First-principles data

When Y₂Nb₄In₃C₃ (No. 15) is calculated with r2SCAN meta-GGA, the Y-4d N(E_F) per eV per Y atom is 0.58, the Nb-4d N(E_F) per eV per Nb atom is 0.74, the In-5s N(E_F) per eV per In atom is 0.042, the In-5p N(E_F) per eV per In atom is 0.20 and the C-2p N(E_F) per eV per C atom is 0.080.
When La2IrPdC (P4/mmm) is calculated with r2SCAN meta-GGA, the La-5d N(E_F) per eV per La atom is 0.47, the La-4f N(E_F) per eV per La atom is 0.050, the Ir-5d N(E_F) per eV per Ir atom is 0.29, the Pd-4d N(E_F) per eV per Pd atom is 0.15 and the C-2p N(E_F) per eV per C atom is 0.16.
When Ti₂Cu₂AuZn₂ (No. 166) is calculated with r2SCAN meta-GGA, the Ti-3d N(E_F) per eV per Ti atom is 0.77, the Cu-3d N(E_F) per eV per Cu atom is 0.094, the Au-5d N(E_F) per eV per Au atom is 0.087 and the Zn-3d N(E_F) per eV per Zn atom is 0.007.
When PdAuBi₄ (No. 14) is calculated with r2SCAN+rVV10, the Pd-4d N(E_F) per eV per Pd atom is 0.23, the Au-5d N(E_F) per eV per Au atom is 0.13, the Bi-6s N(E_F) per eV per Bi atom is 0.047 and the Bi-6p N(E_F) per eV per Bi atom is 0.59.
When Ca₃AgGa₃Sn₂ (No. 189) is calculated with r2SCAN meta-GGA, the Ca-3d N(E_F) per eV per Ca atom is 0.17, the Ag-4d N(E_F) per eV per Ag atom is 0.042, the Ga-4s N(E_F) per eV per Ga atom is 0.069, the Ga-4p N(E_F) per eV per Ga atom is 0.20, the Sn-5s N(E_F) per eV per Sn atom is 0.021 and the Sn-5p N(E_F) per eV per Sn atom is 0.21.
We ran r2SCAN meta-GGA on Cu₁₅Zn (No. 123) and found that its Cu-3d N(E_F) per eV per Cu atom is 0.096 and its Zn-3d N(E_F) per eV per Zn atom is 0.007.
When Ti₆Sb₂S (No. 189) is calculated with r2SCAN meta-GGA, the Ti-3d N(E_F) per eV per Ti atom is 1.19, the Sb-5s N(E_F) per eV per Sb atom is 0.016, the Sb-5p N(E_F) per eV per Sb atom is 0.12 and the S-3p N(E_F) per eV per S atom is 0.062.
When HfRh₂ (No. 62) is calculated with r2SCAN meta-GGA, the Hf-5d N(E_F) per eV per Hf atom is 0.15 and the Rh-4d N(E_F) per eV per Rh atom is 0.69.